DFT results

Cd$_{4}$S$_{2}$SeTe [P3m1] | Stillinger-Weber (force field) | bulk modulus 53 GPa